Simulation summary

Task: estimate the r²SCAN+rVV10 result for the cesium lithium manganese selenide CsLiMnSe2 (space group No. 119).
Answer: energy above hull 0.0 meV/atom, cohesive energy 3.60 eV/atom and density 4.46 g/cm³

Task: estimate the r²SCAN + SOC result for the silver beryllium fluoride Ag4BeF6 (space group No. 9).
Answer: valence spin splitting 23 meV, valence spin splitting coefficient α 0.12 eV Å and conduction spin splitting 0.00 meV